Q: What does r2SCAN meta-GGA give for Hf3Ni12Sn [P4/mmm]?
A: The Hf 5d orbital occupancy per atom is 3.3, the E_F-referenced center of mass of the occupied Hf 5d partial DOS is -3.45 eV, the Ni 3d orbital occupancy per atom is 8.9, the E_F-referenced center of mass of the occupied Ni 3d partial DOS is -2.19 eV, the Sn 5s orbital occupancy per atom is 1.5 and the E_F-referenced center of mass of the occupied Sn 5s partial DOS is -8.81 eV.

Task: estimate the r2SCAN+U result for RbTl2V3F12 [No. 166].
Answer: Rb 4p orbital occupancy per atom 6.0, normalized first moment of the occupied Rb 4p projected density of states about the VBM -9.57 eV, Tl 6s orbital occupancy per atom 1.9, normalized first moment of the occupied Tl 6s projected density of states about the VBM -3.53 eV, Tl 6p orbital occupancy per atom 0.4 and normalized first moment of the occupied Tl 6p projected density of states about the VBM -4.67 eV

Q: What does r2SCAN meta-GGA give for Bi5Al2O12 [No. 12]?
A: The O 2p orbital occupancy per atom is 5.0 and the E_F-referenced center of mass of the occupied O 2p partial DOS is -2.93 eV.

Q: What does r2SCAN+rVV10 give for NpOCl4 [I4/m]?
A: The Np 6d orbital occupancy per atom is 1.8, the normalized first moment of the occupied Np 6d projected density of states about the VBM is -2.68 eV, the Np 5f orbital occupancy per atom is 3.7, the normalized first moment of the occupied Np 5f projected density of states about the VBM is -1.18 eV, the O 2p orbital occupancy per atom is 4.3 and the normalized first moment of the occupied O 2p projected density of states about the VBM is -3.01 eV.

Task: estimate the r2SCAN meta-GGA result for CsAl(SeO4)2 [P-3].
Answer: O 2p orbital occupancy per atom 4.9 and normalized first moment of the occupied O 2p projected density of states about the VBM -2.17 eV

Q: What does r2SCAN+rVV10 give for LiTlPu2Te4 [Cm]?
A: The Te 5s orbital occupancy per atom is 1.6, the normalized first moment of the occupied Te 5s projected density of states about the VBM is -10.32 eV, the Te 5p orbital occupancy per atom is 4.5 and the normalized first moment of the occupied Te 5p projected density of states about the VBM is -1.87 eV.

Q: What does r2SCAN meta-GGA give for Li2AgCl3 [No. 43]?
A: The Ag 4d orbital occupancy per atom is 9.9, the normalized first moment of the occupied Ag 4d projected density of states about the VBM is -1.42 eV, the Cl 3p orbital occupancy per atom is 5.7 and the normalized first moment of the occupied Cl 3p projected density of states about the VBM is -2.43 eV.

Q: What does r2SCAN meta-GGA give for Ti3VAl2 [No. 65]?
A: The Ti 3d orbital occupancy per atom is 3.0, the E_F-referenced center of mass of the occupied Ti 3d partial DOS is -1.58 eV, the V 3d orbital occupancy per atom is 3.9, the E_F-referenced center of mass of the occupied V 3d partial DOS is -1.37 eV, the Al 3p orbital occupancy per atom is 2.5 and the E_F-referenced center of mass of the occupied Al 3p partial DOS is -2.85 eV.

Q: What does r2SCAN+rVV10 give for SrEr2Se4 [No. 62]?
A: The Er 5d orbital occupancy per atom is 1.8, the Se 4p orbital occupancy per atom is 4.9 and the normalized first moment of the occupied Se 4p projected density of states about the VBM is -2.03 eV.

Task: estimate the r2SCAN+rVV10 result for Ba2SrPt [No. 65].
Answer: Ba 5p orbital occupancy per atom 6.0, E_F-referenced center of mass of the occupied Ba 5p partial DOS -14.40 eV, Pt 5d orbital occupancy per atom 9.5 and E_F-referenced center of mass of the occupied Pt 5d partial DOS -3.15 eV

Task: estimate the r2SCAN+U result for Fe3Cr2V(PO4)6 [No. 1].
Answer: Fe 3d orbital occupancy per atom 5.6, normalized first moment of the occupied Fe 3d projected density of states about the VBM -7.11 eV, Cr 3d orbital occupancy per atom 4.0, normalized first moment of the occupied Cr 3d projected density of states about the VBM -4.01 eV, V 3d orbital occupancy per atom 3.1 and normalized first moment of the occupied V 3d projected density of states about the VBM -2.38 eV

Task: estimate the r2SCAN meta-GGA result for Zr2Nb4C3Sb3 [No. 15].
Answer: Zr 4d orbital occupancy per atom 3.0, E_F-referenced center of mass of the occupied Zr 4d partial DOS -3.22 eV, Nb 4d orbital occupancy per atom 4.1, E_F-referenced center of mass of the occupied Nb 4d partial DOS -3.20 eV, C 2p orbital occupancy per atom 3.2 and E_F-referenced center of mass of the occupied C 2p partial DOS -4.14 eV

Task: estimate the r2SCAN+U result for MgCoSn2V3(PO4)6 [P1].
Answer: V 3d orbital occupancy per atom 3.0, normalized first moment of the occupied V 3d projected density of states about the VBM -2.99 eV, P 3p orbital occupancy per atom 1.0, normalized first moment of the occupied P 3p projected density of states about the VBM -6.82 eV, O 2p orbital occupancy per atom 5.0 and normalized first moment of the occupied O 2p projected density of states about the VBM -4.64 eV

Task: estimate the r2SCAN meta-GGA result for Sr2YCu2NbO8 [No. 123].
Answer: O 2p orbital occupancy per atom 5.1 and normalized first moment of the occupied O 2p projected density of states about the VBM -3.34 eV

Task: estimate the r2SCAN meta-GGA result for TlCuPuS3 [Cmcm].
Answer: Tl 6s orbital occupancy per atom 1.9, normalized first moment of the occupied Tl 6s projected density of states about the VBM -4.46 eV, Tl 6p orbital occupancy per atom 0.8, Cu 3d orbital occupancy per atom 9.6, normalized first moment of the occupied Cu 3d projected density of states about the VBM -2.17 eV and Pu 6d orbital occupancy per atom 2.5

Task: estimate the r2SCAN meta-GGA result for Nb4W3Mn [P4/mmm].
Answer: Nb 4d orbital occupancy per atom 4.3, E_F-referenced center of mass of the occupied Nb 4d partial DOS -2.19 eV, W 5d orbital occupancy per atom 4.9, E_F-referenced center of mass of the occupied W 5d partial DOS -2.07 eV, Mn 3d orbital occupancy per atom 5.7 and E_F-referenced center of mass of the occupied Mn 3d partial DOS -2.06 eV

Task: estimate the r2SCAN+rVV10 result for C12H28N6NiS2 [No. 2].
Answer: N 2p orbital occupancy per atom 3.7, normalized first moment of the occupied N 2p projected density of states about the VBM -5.01 eV, H 1s orbital occupancy per atom 0.7, normalized first moment of the occupied H 1s projected density of states about the VBM -5.94 eV, Ni 3d orbital occupancy per atom 8.3 and normalized first moment of the occupied Ni 3d projected density of states about the VBM -1.79 eV

Q: What does r2SCAN+rVV10 give for EuGa2Te4 [No. 66]?
A: The Eu 5d orbital occupancy per atom is 1.3, the Eu 4f orbital occupancy per atom is 6.9, the E_F-referenced center of mass of the occupied Eu 4f partial DOS is -0.11 eV, the Ga 4s orbital occupancy per atom is 1.2, the E_F-referenced center of mass of the occupied Ga 4s partial DOS is -7.45 eV and the Ga 4p orbital occupancy per atom is 1.8.

Task: estimate the r2SCAN meta-GGA result for La4Rh3Zn [No. 25].
Answer: La 5d orbital occupancy per atom 2.2, E_F-referenced center of mass of the occupied La 5d partial DOS -2.03 eV, La 4f orbital occupancy per atom 0.2, E_F-referenced center of mass of the occupied La 4f partial DOS -1.76 eV, Rh 4d orbital occupancy per atom 8.4 and E_F-referenced center of mass of the occupied Rh 4d partial DOS -2.26 eV

Task: estimate the r2SCAN meta-GGA result for La12Co5Sn [No. 71].
Answer: Sn 5s orbital occupancy per atom 1.4, E_F-referenced center of mass of the occupied Sn 5s partial DOS -7.24 eV, Sn 5p orbital occupancy per atom 3.0 and E_F-referenced center of mass of the occupied Sn 5p partial DOS -1.89 eV

Task: estimate the r2SCAN meta-GGA result for W3Co3C [Fd-3m].
Answer: W 5d orbital occupancy per atom 5.0, E_F-referenced center of mass of the occupied W 5d partial DOS -3.33 eV, Co 3d orbital occupancy per atom 7.7, E_F-referenced center of mass of the occupied Co 3d partial DOS -2.79 eV, C 2p orbital occupancy per atom 3.3 and E_F-referenced center of mass of the occupied C 2p partial DOS -5.55 eV

Task: estimate the r2SCAN meta-GGA result for Y3Rh9Sn3P2 [No. 189].
Answer: Y 4d orbital occupancy per atom 2.0, E_F-referenced center of mass of the occupied Y 4d partial DOS -3.18 eV, Rh 4d orbital occupancy per atom 8.4, E_F-referenced center of mass of the occupied Rh 4d partial DOS -2.95 eV, Sn 5s orbital occupancy per atom 1.3 and E_F-referenced center of mass of the occupied Sn 5s partial DOS -8.63 eV

Task: estimate the r2SCAN meta-GGA result for TiNb2Ge [No. 63].
Answer: Ti 3d orbital occupancy per atom 2.9, E_F-referenced center of mass of the occupied Ti 3d partial DOS -1.56 eV, Nb 4d orbital occupancy per atom 4.3, E_F-referenced center of mass of the occupied Nb 4d partial DOS -2.02 eV, Ge 4s orbital occupancy per atom 1.4 and E_F-referenced center of mass of the occupied Ge 4s partial DOS -9.11 eV

Q: What does r2SCAN+U give for Cd2PdNpO6 [No. 12]?
A: The Cd 4d orbital occupancy per atom is 9.9, the normalized first moment of the occupied Cd 4d projected density of states about the VBM is -7.44 eV, the Pd 4d orbital occupancy per atom is 8.5, the normalized first moment of the occupied Pd 4d projected density of states about the VBM is -1.67 eV, the Np 6d orbital occupancy per atom is 1.7 and the normalized first moment of the occupied Np 6d projected density of states about the VBM is -4.34 eV.

Task: estimate the r2SCAN meta-GGA result for LaCu4P3 [No. 129].
Answer: La 5d orbital occupancy per atom 2.4, La 4f orbital occupancy per atom 0.3, E_F-referenced center of mass of the occupied La 4f partial DOS -2.16 eV, Cu 3d orbital occupancy per atom 9.7, E_F-referenced center of mass of the occupied Cu 3d partial DOS -3.46 eV and P 3p orbital occupancy per atom 3.9

Task: estimate the r2SCAN meta-GGA result for CaY5Au6 [No. 65].
Answer: Y 4d orbital occupancy per atom 2.2, E_F-referenced center of mass of the occupied Y 4d partial DOS -2.60 eV, Au 5d orbital occupancy per atom 9.6 and E_F-referenced center of mass of the occupied Au 5d partial DOS -5.00 eV

Q: What does r2SCAN+U give for Ba3CuRu2O9 [No. 12]?
A: The Ba 5p orbital occupancy per atom is 5.9, the normalized first moment of the occupied Ba 5p projected density of states about the VBM is -10.87 eV, the Cu 3d orbital occupancy per atom is 9.1, the normalized first moment of the occupied Cu 3d projected density of states about the VBM is -4.41 eV, the Ru 4d orbital occupancy per atom is 5.6 and the normalized first moment of the occupied Ru 4d projected density of states about the VBM is -4.26 eV.

Q: What does r2SCAN meta-GGA give for CsC8 [No. 191]?
A: The Cs 5p orbital occupancy per atom is 6.0, the E_F-referenced center of mass of the occupied Cs 5p partial DOS is -11.05 eV, the C 2p orbital occupancy per atom is 2.9 and the E_F-referenced center of mass of the occupied C 2p partial DOS is -7.95 eV.

Task: estimate the r2SCAN+U result for Na3FeIn2O6 [No. 12].
Answer: Fe 3d orbital occupancy per atom 5.6, normalized first moment of the occupied Fe 3d projected density of states about the VBM -5.59 eV, In 5s orbital occupancy per atom 0.6, normalized first moment of the occupied In 5s projected density of states about the VBM -4.56 eV, In 5p orbital occupancy per atom 0.7 and normalized first moment of the occupied In 5p projected density of states about the VBM -2.99 eV

Task: estimate the r2SCAN meta-GGA result for Ti2FePd9 [No. 123].
Answer: Ti 3d orbital occupancy per atom 2.6, E_F-referenced center of mass of the occupied Ti 3d partial DOS -2.59 eV, Fe 3d orbital occupancy per atom 6.3, E_F-referenced center of mass of the occupied Fe 3d partial DOS -4.15 eV, Pd 4d orbital occupancy per atom 9.3 and E_F-referenced center of mass of the occupied Pd 4d partial DOS -3.08 eV

Task: estimate the r2SCAN meta-GGA result for Zr2CuAs4 [No. 115].
Answer: As 4p orbital occupancy per atom 3.7 and E_F-referenced center of mass of the occupied As 4p partial DOS -3.88 eV

Task: estimate the r2SCAN meta-GGA result for MnZr2S4 [Cm].
Answer: Mn 3d orbital occupancy per atom 5.5, E_F-referenced center of mass of the occupied Mn 3d partial DOS -3.31 eV, Zr 4d orbital occupancy per atom 2.8, S 3p orbital occupancy per atom 4.7 and E_F-referenced center of mass of the occupied S 3p partial DOS -4.41 eV